Computed values

| crystal | system | method | remark | oxygen–hafnium bond length [Å] | length of the O-Si bond to the adsorbed species [Å] | H-to-acceptor distance in the hydrogen bond received from oxygen [Å] |
|---|---|---|---|---|---|---|
| a-HfO2 (6.7 OH/nm²) | surface O atom (bonded to Hf, and to Si of the adsorbate; accepting an H bond from O; 1.1 Å below the adsorbate-free surface's top heavy atom) beside reacted SiMeCl3 (split into CH3Cl2Si (on O) and Cl (on Hf)), 0.84 nm⁻² coverage | r2SCAN+rVV10 | one small patch, and a learned potential made the glass; other products may be lower | 2.09 | 1.60 | 1.66 |